Computed values

compound & symmetry & case & theory & remark & result \\
\hline
ordered Zr₀.₂₅Hf₀.₂₅Ti₀.₅O₂ & P1̄ & - & SCAN & doubtful: it includes the strain energy of another functional's geometry & energy of mixing from ZrTi3O8 and ZrHf3O8 in the C2/m structure 5.560 meV/atom \\
CoB & Pnma & - & DFT-PBEsol & - & density of states within about 0.4 eV of the Fermi level 0.305 states/eV per atom \\
CaMgCuS₃ & P6̄2m & - & DFT-PBE & - & lattice constant a 6.331 Å; lattice constant c 7.293 Å; density 2.940 g/cm³; mean distance to the nearest neighbour 2.403 Å; mean distance from Cu to its 3 nearest neighbours 2.231 Å \\
(010)-oriented Li₂AgCl₃ surface & Immm & d_slab = 13.1 Å & DFT-PBEsol & - & mean distance to the nearest neighbour 2.534 Å; distance between the film's outermost nuclei 10.59 Å; shortest distance between two atoms 2.427 Å \\
InAl₂N₃ & P3m1 & neutral Al vacancy defect (Vac_{Al}) (site 4 of 4), calculated in a cell of 48 atoms & DFT-r2SCAN & - & mean outward shift of the defect site's first shell of neighbours 0.241 Å; largest shift of a host atom 0.253 Å \\
(100)-oriented Pd₃Fe surface & Pmmn & d_slab = 4.4 Å & DFT-PBE & - & work function 4.97 eV \\
BaMg₁₄Ga & Amm2 & Sn atom occupying a Mg lattice site (Sn_{Mg}) (site 2 of 7), 7.14% Sn doping & DFT-PBEsol & - & density of states within about 0.4 eV of the Fermi level 0.480 states/eV per atom \\
1T-SnS₂ & - & Sb atom occupying a Sn lattice site (Sb_{Sn}), 1-in-9 doping, with -1.2% equibiaxial strain parallel to (0001) & MACE-MPA-0 (machine-learned potential) & doubtful: it includes the strain energy of another functional's geometry & substitution energy 0.93 eV \\